1. monoclinic NaBiO2 (C2/c, #15): r2SCAN ε∞ (r2SCAN) 4.76
2. Zn2TiO4 (P4322): r2SCAN ε∞ (r2SCAN) 4.85
3. BaNdGaO4 (P212121): r2SCAN ε∞ (r2SCAN) 4.08
4. orthorhombic In2Ga3As3S3 (Pmm2, #25): r2SCAN ε∞ (r2SCAN) 7.92